First-principles data

Calculations on Cs3AuO (space group P63/mmc, no. 194) with AM05 (remark: doubtful: it includes the strain energy of another functional's geometry) yield an E_form of -0.7 eV per atom.
With hybrid DFT (HSE06), we obtain for Cs2MoOF5 (space group I4mm, no. 107) (-3.6% biaxial (001) strain at constant perpendicular cell length) a largest on-site spin moment of 0.532 μ_B, an energy difference ΔE with respect to the unstrained lattice of 6.089 meV atom⁻¹ and a mean in-plane stress (negative in compression) of -1.340 GPa.
With hybrid DFT (HSE06), we obtain for CuNiSb (space group F-43m, no. 216) a volume of 16 A^3/atom.
Calculations on B5PAsSb3 (space group R3m, no. 160) (-0.75% isotropic strain within the (10-10) plane) with CHGNet 0.3.0 (machine-learned potential) yield a wavenumber of the lowest-lying optical phonon at the Brillouin zone centre (negative if imaginary) of 49.11 1/cm.
Calculations on FrAuS (space group Cmcm, no. 63) with PET-MAD-S 1.6+D3(BJ) (machine-learned potential) (remark: doubtful: it relaxed to a cell whose proportions differ from the given one's by over 8%) yield a VRH shear modulus G of 5.59 GPa, a Hill Young's modulus EH of 14.90 GPa, a Voigt-Reuss-Hill Poisson ratio ν_VRH of 0.333, a longitudinal acoustic velocity (polycrystalline average) of 1.851 km/s, a transverse elastic wave velocity in the polycrystal of 0.926 km/s and a ΘD (elastic) of 91.70 K.
With AM05, we obtain for ScZr3Ga2 (space group P-4m2, no. 115) a volume of 20 A^3/atom.
With optB88-vdW, we obtain for La3AlO (space group Pm-3m, no. 221) (+1.12% shear, axes [110] and [001]) a density of states within about 0.2 eV of the Fermi energy of 0.525 states/eV per atom, an energy difference ΔE with respect to the unstrained lattice of 0.339 meV atom⁻¹ and a shearing stress of 0.375 GPa.
With DFT (PBEsol), we obtain for La2CrMoO8 (space group C2, no. 5) (uniaxial strain ∥ [001]: +3%) a wavenumber of the lowest-lying optical phonon at the Brillouin zone centre (negative if imaginary) of 68.54 1/cm.
With vdW-DF2, we obtain for KNCO (space group R3m) an E_form of -1.2 eV per atom.
Calculations on Zr2TiAu (space group P4/mmm, no. 123) with EAM (force field) yield a compression modulus of 117 GPa.
With hybrid DFT (HSE06), we obtain for V5Ge (space group Cmmm) (on the lattice of Nb5Ge) a density of states within about 0.2 eV of the Fermi energy of 0.683 states/eV per atom.
With HISS+SOC, we obtain for Sc2GaN3 (space group Cmcm, no. 63) a computed lowest direct bandgap of 2.485 eV.
Calculations on Au2Sn3In (space group P-6m2, no. 187) with r2SCAN+SOC (remark: doubtful: it includes the strain energy of another functional's geometry) yield an E_form of 0.1 eV per atom.
With DFT (PBEsol), we obtain for TaNbSi2C4 (space group P3m1, no. 156) (remark: without LO-TO splitting) a highest Γ-point phonon frequency of 719 1/cm.
With DFT (PBEsol), we obtain for Ba8SbAs3 (space group Amm2, no. 38) an E_form of -0.9 eV per atom.
Calculations on Sc2In2YN5 (space group R3m) with vdW-DF-cx yield a direction-averaged hole mass mh (harmonic mean) of 0.420 m_e.
Calculations on Zn7SeTe6 (space group R3m) with DFT (r2SCAN) yield an electron band mass of 0.16 m_e.
Calculations on BeMg3S4 (space group Cm, no. 8) with DFT (r2SCAN) yield a direction-averaged hole mass mh (harmonic mean) of 0.727 m_e and a maximum zone-centre phonon frequency ω_max of the modelled cell of 524.8 1/cm.
Calculations on coloradoite (HgTe) (uniaxial strain ∥ [111]: +2%) with SG4 yield an energy difference ΔE with respect to the unstrained lattice of 2.223 meV atom⁻¹ and a longitudinal stress in uniaxial tension (+) or compression (−) of 1.063 GPa.
Calculations on Sn2CuIn (space group P4/mmm, no. 123) with hybrid DFT (HSE06) yield a volume of 23 A^3/atom.
Calculations on RhCu7 (space group Fm-3m, no. 225) with DFT (PBEsol) yield a ρ(300 K) of 6 μΩ cm.
With DFT (r2SCAN), we obtain for HgV2O6 (space group C2/m, no. 12) (remark: doubtful) an electron band mass of 4.79 m_e.
Calculations on AlBiO2 (space group C2/m, no. 12) with DFT (r2SCAN) yield a ρ of 8.152 g/cc, a mean NN distance of 2.099 angstrom, a lattice constant a of 5.344 angstrom, a unit-cell parameter b of 3.052 angstrom, a unit-cell parameter c of 6.921 angstrom and a β (conventional cell) of 104.8 deg.
Calculations on ZnGa3Al4 (space group Imm2) with DFT (PBEsol) yield a volume of 17 A^3/atom.